r2SCAN with semicore states predicts that an O atom (bonded to 2 In, 1 Ga and 1 Zn at 1.93 to 2.26 Å) in amorphous 4:2:3 indium-gallium-zinc oxide (defect-free, quenched sample 2) (remark: such values missed their lab check; a learned potential made the glass) has a ¹⁷O QCC (C_Q) of 2.76 MHz.
r2SCAN gives an O atom (bonded to 1 In, 1 Ga and 1 Zn; 3.90 Å from the defect) at interstitial H (charge +1; as a hydroxyl; nearest metals In at 2.8 Å, Zn at 2.9 Å, In at 3.0 Å, Zn at 3.0 Å and In at 3.1 Å) in a-InGaZnO4 at a low density of 5.24 g/cm³ (remark: such values missed their lab check; a learned potential made the glass; includes a lasting rearrangement of the glass) a ¹⁷O QCC (C_Q) of 5.94 MHz and a quadrupole asymmetry parameter η of 0.26.
LAK on r2SCAN geometries predicts that an O atom (of a hydroxyl; neighbours Ga at 1.98 Å (which has 4 O), Zn at 2.04 Å (4 O), Zn at 2.05 Å (4 O); H at 0.974 Å; 0.97 Å from the defect) at an O vacancy holding two H (charge +2; as one H on metal and a hydroxyl; the missing O was bonded to 3 Ga; nearest metals Ga at 1.6 Å, Ga at 2.0 Å, Ga at 2.3 Å, Zn at 3.1 Å and Ga at 3.2 Å) in a-Ga-Zn-O (cation ratio Ga:Zn = 2:1) (remark: such values missed their lab check; a learned potential made the glass) has a ¹⁷O QCC (C_Q) of -6.20 MHz and a quadrupole asymmetry parameter η of 0.63.
HSE06 on r2SCAN geometries gives an O atom (bonded to 4 In; 2.75 Å from the defect) at an O vacancy holding one H (charge +1; as H on metal; the missing O was bonded to 3 In and 1 Zn; nearest metals Zn at 1.9 Å, In at 2.1 Å, In at 2.2 Å, In at 2.4 Å and In at 3.6 Å) in amorphous 4:1:1 indium-gallium-zinc oxide (remark: such values missed their lab check; a learned potential made the glass) a ¹⁷O QCC (C_Q) of 1.77 MHz.
HSE06 on r2SCAN geometries gives an O atom (bonded to 2 In and 1 Ga; 2.67 Å from the defect) at an O vacancy holding one H (charge -1; as H on metal; the missing O was bonded to 2 In and 2 Ga; nearest metals Ga at 2.0 Å, In at 2.2 Å, In at 2.4 Å, Ga at 2.5 Å and Ga at 3.3 Å) in a-In-Ga-O (cation ratio In:Ga = 3:1) (remark: such values missed their lab check; a learned potential made the glass; it may ionize in a larger cell; metals trap two of the electrons, and in HSE06 such forms are almost never as stable as charge +1; includes a lasting rearrangement of the glass) a ¹⁷O QCC (C_Q) of 4.59 MHz.
r2SCAN predicts that an O atom (bonded to 2 Ga and 1 Zn at 1.82 to 1.98 Å) (the higher in coupling of 2 such) in amorphous Ga-Zn oxide (Ga:Zn = 1:2) (defect-free, quenched sample 1) (remark: such values missed their lab check; a learned potential made the glass) has a ¹⁷O QCC (C_Q) of 6.06 MHz and a quadrupole asymmetry parameter η of 0.31.
HSE06 on r2SCAN geometries predicts that an O atom (bonded to 2 In and 1 Ga at 1.84 to 2.11 Å) in amorphous 1:3:2 indium-gallium-zinc oxide (defect-free, quenched sample 2) (remark: such values missed their lab check; a learned potential made the glass) has a ¹⁷O QCC (C_Q) of 5.49 MHz.
r2SCAN gives an O atom (bonded to 4 In; 2.63 Å from the defect) at an O vacancy (charge +2; the missing O was bonded to 3 In; nearest metals In at 2.2 Å, In at 2.2 Å, In at 2.8 Å, In at 3.3 Å and In at 3.6 Å) in a-In-Zn-O (cation ratio In:Zn = 2:1) (remark: such values missed their lab check; a learned potential made the glass; includes a lasting rearrangement of the glass; the sign means little, as η is near 1) a ¹⁷O QCC (C_Q) of 1.54 MHz and a quadrupole asymmetry parameter η of 1.